DFT results

crystal & space group & system & method & remark & m$_e$* [m₀] \\
\hline
monoclinic TeS$_2$ & C2 & atomically thin sheet, number of layers: 1 & rev-vdW-DF2 & doubtful: it relaxed to a cell whose proportions differ from the given one's by over 8% & 0.43 \\
rhombohedral Cs$_3$AlGa$_2$Bi$_3$H$_3$ & R3 & - & HSE06 hybrid DFT & - & 0.04 \\
monoclinic Sn$_4$Ge$_4$SeS$_3$Te$_4$ & Cm & - & r²SCAN+rVV10 & - & 0.29 \\
Ag2CuPS4 & I-4 & - & DFT (PBEsol) & - & 0.19 \\